Computed values

Task: estimate the the Wannier-Mott model (on r²SCAN's masses and permittivity) result for BaYCuS3 (space group Cmcm).
Answer: exciton radius in the hydrogenic Wannier-Mott model 6.6 Å and excitonic binding energy E_B from the Mott–Wannier model 0.181 eV

Task: estimate the the Wannier-Mott model (on r²SCAN's masses and permittivity) result for MgMo₃S₄ (magnesium molybdenum sulfide) (space group P1).
Answer: exciton radius in the hydrogenic Wannier-Mott model 7.6 Å and excitonic binding energy E_B from the Mott–Wannier model 0.085 eV

Task: estimate the the Wannier-Mott model (on r²SCAN's masses and permittivity) result for LiCdAl₃As₄ (lithium cadmium aluminum arsenide) (space group P6₃mc).
Answer: exciton radius in the hydrogenic Wannier-Mott model 33.7 Å and excitonic binding energy E_B from the Mott–Wannier model 0.024 eV

Task: estimate the the Wannier-Mott model (on r²SCAN's masses and permittivity) result for Na₂Zn₃As₂Te (space group P6₃mc).
Answer: exciton radius in the hydrogenic Wannier-Mott model 66.5 Å and excitonic binding energy E_B from the Mott–Wannier model 0.013 eV